First-principles data

HSE run on AgAl₅Se₈ (P-42m) finished: calculated E_g = 2.25 eV
r²SCAN run on La₂RhPd₃Ge₄ (P-4m2) finished: heat of formation = -0.89 eV/atom
r²SCAN+U run on MnGa₂SbO₈ (Cmmm) finished: K_0 = 209 GPa
r²SCAN run on NbFeAl2 (P4/mmm) finished: unscreened Drude plasma frequency ħω_p = 3.90 eV, minimum unscreened plasma energy over polarizations = 2.98 eV, lowest volume plasmon energy E_p = 19.26 eV, solar absorptance at zero transmittance = 45 %, daylight transmittance of a 10 nm film = 26 %, spectral width of the hyperbolic regime = 0.00 eV
r²SCAN run on Ag₂Zn₃Al (C2/m) finished: CIE L* = 91, CIELAB red-green coordinate a* = 1, b* (CIELAB color) = -1, metric chroma C*_ab = 1
r²SCAN run on MgHfCuIn (P4mm) finished: resistivity–mean free path product along the worst axis = 16.5 ×10⁻¹⁶ Ω m², current spin polarization = -9 %
r²SCAN+rVV10 run on P2TeS8 (C2/m) finished: hole effective mass m_h* at 2° from [001] = 1.4 m_0, m* of holes at 2° from the normal to (100) = 4.1 m_0, b-axis hole effective mass = 9.1 m_0
r²SCAN run on Gd2Pd2O7 (Fd-3m) finished: V_zz(Gd) = -20.2 ×10²¹ V/m², electric field gradient asymmetry η at the gadolinium nucleus = 0.00, modulus of the gadolinium nuclear quadrupole coupling e²Qq/h = 620 MHz, frequency of the uppermost Gd NQR line = 310 MHz